Computed values

1. CaGa₂As₂ in R-3m, no. 166, (11-20)-oriented surface, film thickness 8.1 Å: HSE06 CBM depth below vacuum 3.2 eV
2. ZnWO4 in P2/c, (001) surface, 7.4 Å film: LDA CBM depth below vacuum 5.7 eV
3. magnesium telluride in P6₃mc, no. 186, (10-10)-oriented surface, film thickness 4.0 Å: PBE0@PBE CBM depth below vacuum 2.4 eV
4. tungsten(IV) oxide in P6₃/mmc, no. 194, two-dimensional crystal, thickness of 4 layers: LDA CBM depth below vacuum 5.3 eV
5. CuInSTe in R3m, no. 160, (11-20)-oriented surface, film thickness 8.4 Å: vdW-DF-cx CBM depth below vacuum 4.7 eV
6. Ag₂TaNbO₆ in R-3, no. 148, (11-20)-oriented surface, film thickness 5.5 Å: PBEsol CBM depth below vacuum 3.4 eV
7. cadmium diiodide, S_I defect in a sheet, biaxial strain ε_∥ = +1%, S doping level 12.5%: HSE06 (remark: doubtful) CBM depth below vacuum 5.9 eV
8. copper indium oxide in P3m1, no. 156, (11-20)-oriented surface, film thickness 3.4 Å: PBEsol CBM depth below vacuum 4.2 eV
9. PtSSe in P21/m, sheet, 2 layers: PBE CBM depth below vacuum 4.5 eV
10. GdN in Fm-3m, (110) surface, 7.0 Å film: PBEsol CBM depth below vacuum 1.9 eV
11. yttrium monoaluminate in R-3c, no. 167, (11-20)-oriented surface, film thickness 5.3 Å: PBEsol CBM depth below vacuum 2.4 eV
12. aluminium nitride, thin (10-10)-oriented layer, about 8 Å thick, with boron in place of the outermost aluminum: PBEsol CBM depth below vacuum 3.2 eV
13. Sc2SeTe2, neutral Te-on-Se antisite in a sheet, 35-atom cell: PBE CBM depth below vacuum 4.9 eV
14. Hf2PtNiGe2 in R3m, (11-20) surface, 8.4 Å film: PBEsol CBM depth below vacuum 4.1 eV
15. HfSn₂Se₆ in C2/m, no. 12, two-dimensional crystal, thickness of 2 layers: LDA CBM depth below vacuum 5.9 eV
16. SnBiSbTe₄ in C2/m, no. 12, two-dimensional crystal, 1 monolayer: HSE06@PBE (remark: doubtful) CBM depth below vacuum 4.1 eV
17. gamma-gallium monoselenide in R3m, no. 160, two-dimensional crystal, thickness of 4 layers: r2SCAN+rVV10 (remark: doubtful) CBM depth below vacuum 3.9 eV [lab value: GaSe (phase not stated): electron affinity 3.35 eV]
18. HfZrS4 in C2/m, sheet, 1 layer: PBEsol CBM depth below vacuum 5.4 eV
19. cadmium dichloride in R-3m, no. 166, two-dimensional crystal, thickness of 2 layers: HSE06@PBE CBM depth below vacuum 3.9 eV
20. RbLiF₂ in C2/c, no. 15, (001)-oriented surface, film thickness 7.7 Å: HSE06@PBE CBM depth below vacuum 0.8 eV
21. Ge₃Si in P6₃mc, no. 186, (10-10)-oriented surface, film thickness: 3.5 Å, termination: H: r2SCAN CBM depth below vacuum 3.2 eV
22. InAlBAs₃ in P3m1, no. 156, (11-20)-oriented surface, film thickness 7.9 Å: WC CBM depth below vacuum 4.2 eV
23. ZrTiP₂Cl₂, two-dimensional crystal: r2SCAN+D3(BJ) (remark: doubtful) CBM depth below vacuum 4.8 eV
24. MgZnTe₂ in Pmn2₁, no. 31, (100)-oriented surface, film thickness 4.5 Å: PW91 CBM depth below vacuum 2.7 eV
25. β-SnF2 in P212121, (001) surface, 16.5 Å film: PBEsol (remark: doubtful: the cells may differ in a second way, such as a distortion that only some of them made, so their differences needn't come from the stated change) CBM depth below vacuum 2.3 eV
26. lithium calcium aluminium fluoride in P312, no. 149, (11-20)-oriented surface, film thickness 5.0 Å: PBE+D3 CBM depth below vacuum 2.2 eV
27. In₄GaAs₅ in R3m, no. 160, (11-20)-oriented surface, film thickness 8.5 Å: PBEsol CBM depth below vacuum 4.0 eV
28. common salt, (001)-oriented surface, film thickness 11.2 Å: HSE06@PBE CBM depth below vacuum 1.4 eV [lab value: NaCl (Fm-3m): electron affinity 0.5 eV (single crystal, from Ag vacuum threshold minus Ag contact barrier, internal photoemission threshold)]
29. chromium(III) oxide chloride, two-dimensional crystal: PBEsol CBM depth below vacuum 4.9 eV
30. AuAlSe₂ in Pmn2₁, no. 31, two-dimensional crystal, thickness of 4 layers: HSE06@PBE CBM depth below vacuum 4.1 eV
31. Bi2InSbTe6, sheet: PBE (remark: doubtful) CBM depth below vacuum 4.8 eV
32. Sn2S3Se in C2/m, sheet, 2 layers: TPSS CBM depth below vacuum 5.2 eV